Crystal  Case  Functional  Remark  Result
Si(NH₂)₃-NHSiH₃ + HF reaction in water (Si–N bond breaking, silicon nitride cluster model)  extra explicit waters: 3, etchant: 1 M, mechanism: associative  ωB97M-V/SMD//B3LYP-D4  this method missed its lab check  Gibbs energy of the reactant complex relative to the separated reactants (25 °C) 2.8 kJ/mol; Gibbs energy of the first transition state relative to the separated reactants (Si-F forms, 25 °C) 6.7 kJ/mol; Gibbs energy of the first intermediate relative to the separated reactants (adduct, 25 °C) -49.3 kJ/mol; Gibbs energy of the second intermediate relative to the separated reactants (adduct, 25 °C) 9.0 kJ/mol; Gibbs energy of the third transition state relative to the separated reactants (H transfer, 25 °C) 12.2 kJ/mol; Gibbs energy of the third intermediate relative to the separated reactants (adduct, 25 °C) -7.4 kJ/mol
Si-Cl cleavage reaction between the OH⁻ anion and halogen-etched silicon in aqueous media (cluster model: SiH₂(SiH₃)-Cl)  3 additional explicit water molecules, 1 M etchant, direct pathway without adduct formation  ωB97M-V/SMD//B3LYP-D4  this method missed its lab check  Gibbs energy of the reactant complex relative to the separated reactants (25 °C) 28.9 kJ/mol; Gibbs energy of the product complex relative to the separated reactants (25 °C) -86.9 kJ/mol